DFT results

At the PBEsol level, a neutral Mo vacancy in WMoSi4 (space group Cmmm) (36-atom cell) shows a DOS within ~0.4 eV of E<sub>F</sub> of 0.125 states/eV per atom.

According to rev-vdW-DF2, Cl substituting for S (site 2 of 3) in TaPtS3Se (space group P3m1) (1 in 12) has a DOS within ~0.4 eV of E<sub>F</sub> of 0.411 states/eV per atom.

According to PBE+D3(BJ), a Bi<sub>Sn</sub> center (site 2 of 2) in GeSi<sub>2</sub>C<sub>2</sub>Sn (space group #156) (doped with 25% bismuth) (remark: doubtful) has a DOS within ~0.4 eV of E<sub>F</sub> of 0.165 states/eV per atom.

At the PBE level, Nb shows a DOS within ~0.4 eV of E<sub>F</sub> of 1.388 states/eV per atom.

At the PBE+D3(BJ) level, Bi substituting for Nb in NbS2 (space group P63/mmc) (1 in 8) (remark: doubtful: the cells may differ in a second way, such as a distortion that only some of them made, so their differences needn't come from the stated change) shows a DOS within ~0.4 eV of E<sub>F</sub> of 0.544 states/eV per atom.

According to r²SCAN, a Ba<sub>La</sub> center (next to 16 Al) in La<sub>2</sub>CuAl<sub>7</sub> (space group #99) (doped with 10% barium) has a DOS within ~0.4 eV of E<sub>F</sub> of 0.306 states/eV per atom.

According to LDA, a V<sub>Si</sub><sup>0</sup> center (site 1 of 3) in GeSi<sub>7</sub> (space group #146) (simulation box of 32 atoms) has a DOS within ~0.4 eV of E<sub>F</sub> of 0.182 states/eV per atom.

At the PBEsol level, CaHgGeSb2 (space group P-6m2) shows a DOS within ~0.4 eV of E<sub>F</sub> of 0.501 states/eV per atom.

At the PBE level, a Bi<sub>Sn</sub> center in Au<sub>5</sub>Sn (space group #155) (1 in every 4 substituted) (remark: doubtful) shows a DOS within ~0.4 eV of E<sub>F</sub> of 0.276 states/eV per atom.

At the rev-vdW-DF2 level, As substituting for Si (next to 1 C) in CSi3 (space group P3m1) (1 in 27) shows a DOS within ~0.4 eV of E<sub>F</sub> of 0.200 states/eV per atom.

According to r²SCAN, an O<sub>i</sub><sup>0</sup> center in Hf<sub>2</sub>Zr<sub>2</sub>C<sub>3</sub>N (space group #166) (simulation box of 32 atoms) has a DOS within ~0.4 eV of E<sub>F</sub> of 0.168 states/eV per atom.

According to vdW-DF-C09, HfZrSi4 (space group Pmma) has a DOS within ~0.4 eV of E<sub>F</sub> of 0.248 states/eV per atom.